Simulation summary

compound & case & functional & remark & result \\
\hline
a-HfO$_{2}$ (6.7 OH/nm²) & reaction O-H* + HfCp(OMe)3 → O-Hf(C5H5)(OMe)2* + MeOH (HfCp(OMe)3 = (cyclopentadienyl)trimethoxohafnium) at a full inhibitor layer of butanethiol (bound by BuSH + OH* → C4H9S* + H2O; 3.3 per nm²), slab cell with a surface area of 1.19 nm² & r²SCAN+rVV10 & not checked against measurements; a surface atom is drawn up, over an unknown barrier; one patch of a glass that a learned potential made & energy of the adsorbed products relative to the separated reactants 0.06 eV; ΔE$_{rxn}$ (separated reactants → separated products) 0.73 eV \\
clean TiN(100) & reaction [C6H12S]H* + RuO4 → [C6H12S]ORuO2(OH)* at a full inhibitor layer of hexanethiol (bound by HexSH → C6H13S* + ½ H2; 5.6 per nm²), slab cell with a surface area of 1.78 nm² & r²SCAN+rVV10 & not checked against measurements & energy of the adsorbed products relative to the separated reactants -1.38 eV \\